DFT results

TaNbN2 (Imm2, no. 44), (1 0 0) slab, 5.8 Å thick film by GGA-PBEsol -> work function 4.89 eV
Mg3S2Se (Immm, no. 71), As_{S} defect, substituted fraction x = 1/18 by GGA-PBEsol -> net spin moment of the cell 1 μB, largest spin moment on one atom 0.341 μB
Sr2Pd3InGe4 (C222, no. 21), Al_{Ge} defect (site 2 of 3), substituted fraction x = 1/12 by HSE -> density of states within about 0.4 eV of the Fermi level 0.347 states/eV per atom
Ru2RhCo3 (P3m1), (11-20) surface, 7.9 Å film by HSE -> density of states within about 0.2 eV of the Fermi level 0.446 states/eV per atom, spin polarisation near the Fermi level -2.43 %, largest spin moment on one atom 2.198 μB
Nb3In (Pm-3n), V substituting for In, 25% V by optB88-vdW -> density of states within about 0.4 eV of the Fermi level 1.079 states/eV per atom
Be2Hf (P6/mmm, no. 191), Li_{Be} defect, substituted fraction x = 1/24 by r²SCAN -> lattice constant a 3.801 Å, lattice constant c 3.165 Å, mean distance from the doped site to its 3 nearest neighbours 2.262 Å, change in volume per atom 1.206 %
Nb6VPt (I4/mmm, no. 139), neutral Nb_{Pt} defect, cell size N_atoms = 32 by r2SCAN+SOC -> density of states within about 0.4 eV of the Fermi level 0.973 states/eV per atom
bixbyite In2O3 (Ia-3) by HSE (remark: doubtful: it includes the strain energy of another functional's geometry) -> formation energy -1.68 eV per atom [experiment: formation enthalpy = -221.3 kcal/mol (298 K)]
SrIn2O4 (strontium indate) (Fd-3m, no. 227), N_{O} defect, substituted fraction x = 1/16 by r²SCAN -> substitution energy 5.04 eV
Zr2NbAg (P4/mmm, no. 123), (1 1 0) slab, 7.2 Å thick film by DFT-LDA -> work function 3.80 eV
Ba2Se3 (Cmc2_1, no. 36), (0 1 0) slab, 8.8 Å thick film by HSE12 -> theoretical smallest direct gap 2.654 eV
Ag2IrBr6 (R-3) by HSE06+D3(BJ) -> theoretical band gap 0.00 eV
Ge2ZrTiO6 (R3m, no. 160) by HSE -> theoretical widest gap near the Fermi level 3.505 eV, theoretical gap between filled and empty levels 3.505 eV
Pb6S2SeTe3 (C2/m, no. 12), (0 1 0) slab, 19.7 Å thick film by HSE -> electron affinity 3.88 eV
Cd4Zn4S3Se5 (P3m1, no. 156), Ag_{Cd} defect (site 2 of 4), x_Ag = 8.33% by rev-vdW-DF2 -> theoretical widest gap near the Fermi level 0.430 eV, theoretical gap between filled and empty levels 0.000 eV
ZrTi2Nb6 (C2/m), (100) surface, 9.6 Å film by PET-MAD-S 1.6 (machine-learned potential) -> surface energy 2.57 J/m²
MgV4O10 (Amm2, no. 38), Ti_{V} defect (9-fold site), substituted fraction x = 1/12 by HSE -> substitution energy -1.39 eV
MgCdZnSe3 (P3m1) by rSCAN -> hole mass (harmonic mean over directions) 0.371 m_e
ZrOTe (P4/nmm, no. 129), I_{Te} defect, substituted fraction x = 1/8 by DFT-LDA (remark: doubtful: it includes the strain energy of another functional's geometry) -> substitution energy -0.35 eV
TaWMo2C4 (P3m1, no. 156), P_{C} defect (next to 3 Ta and 3 W), substituted fraction x = 1/16 by r²SCAN -> density of states within about 0.4 eV of the Fermi level 0.308 states/eV per atom
BaMg2Ag4Zn (R-3m, no. 166) by optB88-vdW -> density of states within about 0.2 eV of the Fermi level 0.428 states/eV per atom
TiTaRu6 (P4/mmm) by HSE -> density of states within about 0.4 eV of the Fermi level 0.838 states/eV per atom
SrAgCu (P-6m2, no. 187), (11-20) slab, 13.4 Å thick film by mBEEF -> theoretical band gap 0.00 eV
Ti2Ir3Rh3 (P-6m2, no. 187), Mn_{Ti} defect (site 2 of 2), substituted fraction x = 1/6 by r2SCAN+rVV10 -> substitution energy 1.86 eV